compound & symmetry & system & functional & remark & E$_{rel}$ (q = 0, from the q = +1 geometry) [eV] \\
\hline
4H-SiC & P63mc & Ge on Si's site next to interstitial H, on the quasi-cubic site of Si, net spin 0 μB at charge +1 and 1 μB at charge 0, in a metastable form at charge +1 & HSE06 & one charge is never the lowest (negative U); from an extrapolated curve; such values missed their lab check & 1.41 \\